Calculated properties

bare Mo(110) surface, reaction C5H13O2Si* + H2 → C5H14O2Si + H* at a full inhibitor layer of trimethoxy(propyl)silane (bound by Si(nPr)(OMe)3 → SiC5H13O2* + CH2O* + ½ H2; 2.0 per nm²), 1.54 nm² surface unit cell, gas-phase pressure of 10 Pa
functional: transition-state theory on r2SCAN+rVV10
remark: this method missed its lab check on layers' densities and losses; a lower path may exist; an unconfirmed saddle; the saddle may be that of another motion; with estimated vibrations
Arrhenius activation energy of the surface reaction starting from the adsorbed state at 250 °C: 1.07 eV
log10 A (s⁻¹), reaction from the adsorbed state, 250 °C: 10.3
log10 of the first-order rate constant for reaction of the adsorbed species, in s⁻¹, at 250 °C: -0.1
log10 k_r (reverse reaction, k_r in s⁻¹) at 250 °C: -1.9
log10 of the reaction probability at 250 °C: -11.8

amorphous HfO2 with 6.7 OH/nm², reaction O-H* + HfCp(NMe2)3 → O-Hf(C5H5)(NMe2)2* + HNMe2 (HfCp(NMe2)3 = (cyclopentadienyl)tris(dimethylamido)hafnium) at a full inhibitor layer of acetic acid (bound by AcOH + OH* → C2H3O2* + H2O; 6.7 per nm²), less one molecule per cell,, 1.19 nm² surface unit cell, gas-phase pressure of 10 Pa
functional: transition-state theory on optB88-vdW//r2SCAN+rVV10
remark: not checked against measurements; a surface atom is drawn up, over an unknown barrier; from a constrained structure, not a true saddle; one patch of a glass that a learned potential made; the inhibitors move aside, over an unknown barrier; the top may be a constrained point on the way into the layer; with estimated vibrations
Arrhenius activation energy of the surface reaction starting from the adsorbed state at 250 °C: 1.99 eV
log10 of the first-order rate constant for reaction of the adsorbed species, in s⁻¹, at 250 °C: -11.0
log10 of the reaction probability at 250 °C: -21.5

wurtzite CoO(0001) with 5.7 bridging OH per nm² (a model of cobalt's native oxide), reaction C3H9OSi* + H2O → C3H10OSi + OH* at a full inhibitor layer of (dimethylamino)trimethylsilane (bound by SiMe3(NMe2) + H* → SiC3H9* + C2H7N; 2.8 per nm²), 1.40 nm² cell, gas at 10 Pa
functional: transition-state theory on r2SCAN+rVV10
remark: this method missed its lab check on layers' densities and losses; a higher saddle may lie on the way; includes a rearrangement of the surface; the saddle may be that of another motion; the top comes before the co-reactant splits
Arrhenius activation energy of the surface reaction starting from the adsorbed state at 250 °C: 0.74 eV
log10 A (s⁻¹), reaction from the adsorbed state, 250 °C: 12.8
log10 of the first-order rate constant for reaction of the adsorbed species, in s⁻¹, at 250 °C: 5.6

bare Cu(110), reaction Ru(EtCp)2 → C14H17Ru* + H* (by C-H scission; Ru(EtCp)2 = bis(ethylcyclopentadienyl)ruthenium) at a full inhibitor layer of (dimethylamino)trimethylsilane (bound by SiMe3(NMe2) → SiC5H14N* + ½ H2; 1.9 per nm²), less one molecule per cell,, 1.08 nm² cell, gas at 10 Pa
functional: transition-state theory on r2SCAN+rVV10
remark: not checked against measurements; with estimated vibrations
Arrhenius activation energy of the surface reaction starting from the adsorbed state at 250 °C: 1.16 eV
log10 A (s⁻¹), reaction from the adsorbed state, 250 °C: 13.1
log10 of the first-order rate constant for reaction of the adsorbed species, in s⁻¹, at 250 °C: 1.9
log10 k_r (reverse reaction, k_r in s⁻¹) at 250 °C: 1.7
log10 of the reaction probability at 250 °C: -1.3

clean (100)-oriented TiN surface, reaction MoCl5 → MoCl4* + Cl* at a full inhibitor layer of iodoethane (bound by EtI → C2H5* + I*; 1.7 per nm²), less one molecule per cell,, 1.78 nm² surface unit cell, gas-phase pressure of 10 Pa
functional: transition-state theory on optB88-vdW//r2SCAN+rVV10
remark: not checked against measurements; an unconfirmed saddle; its electronic state is in doubt; the inhibitors move aside, over an unknown barrier; with estimated vibrations
Arrhenius activation energy of the surface reaction starting from the adsorbed state at 400 °C: 1.02 eV
log10 of the first-order rate constant for reaction of the adsorbed species, in s⁻¹, at 400 °C: 5.5
log10 k_r (reverse reaction, k_r in s⁻¹) at 400 °C: 3.8
log10(r_fwd / s⁻¹) per site at 400 °C, reverse reaction neglected: 4.1

bare Ru(0001), reaction HfCp2Me2 → C12H15Hf* + H* (by C-H scission; HfCp2Me2 = bis(cyclopentadienyl)dimethylhafnium) at a full inhibitor layer of trimethoxy(propyl)silane (bound by Si(nPr)(OMe)3 → SiC6H15O3* + ½ H2; 1.9 per nm²), 1.57 nm² cell, gas at 10 Pa
functional: transition-state theory on r2SCAN+rVV10
remark: not checked against measurements; an unconfirmed saddle; the inhibitors move aside, over an unknown barrier; with estimated vibrations
Arrhenius activation energy of the surface reaction starting from the adsorbed state at 250 °C: 0.81 eV
log10 A (s⁻¹), reaction from the adsorbed state, 250 °C: 10.6
log10 of the first-order rate constant for reaction of the adsorbed species, in s⁻¹, at 250 °C: 2.8
log10 k_r (reverse reaction, k_r in s⁻¹) at 250 °C: 4.7
log10 of the reaction probability at 250 °C: -9.5

distorted cubic TaN(100), bare, reaction Ru(EtCp)(dmpd) → C14H19Ru* + H* (by C-H scission, on the surface's metal atoms; Ru(EtCp)(dmpd) = (2,4-dimethylpentadienyl)(ethylcyclopentadienyl)ruthenium), 1.54 nm² surface unit cell, gas-phase pressure of 10 Pa
functional: transition-state theory on rev-vdW-DF2//r2SCAN+rVV10
remark: this method missed its lab check on sticking probabilities; a higher saddle may lie on the way; a structure isn't fully relaxed; crowded by its periodic images; its electronic state is in doubt; other bonds change too; the adsorbed molecule has a nearly broken bond; the ideal slab's distortion is peculiar to this cell
Arrhenius activation energy of the surface reaction starting from the adsorbed state at 250 °C: 1.52 eV
log10 of the first-order rate constant for reaction of the adsorbed species, in s⁻¹, at 250 °C: -0.1

OH-terminated a-MoO3 (4.1 OH/nm²) as a model for molybdenum native oxide, reaction O-H* + MoCl5 → O-MoCl4* + HCl at a full inhibitor layer of acetic acid (bound by AcOH + OH* → C2H3O2* + H2O; 4.1 per nm²), less one molecule per cell,, 1.46 nm² surface unit cell, gas-phase pressure of 10 Pa
functional: transition-state theory on HSE06-D3(BJ)//r2SCAN+rVV10
remark: not checked against measurements; from a constrained structure, not a true saddle; one patch of a glass that a learned potential made; the products lie above the transition state; the reference layer relaxed to a lower form; with estimated vibrations
Arrhenius activation energy of the surface reaction starting from the adsorbed state at 400 °C: 0.33 eV
log10 of the first-order rate constant for reaction of the adsorbed species, in s⁻¹, at 400 °C: 10.8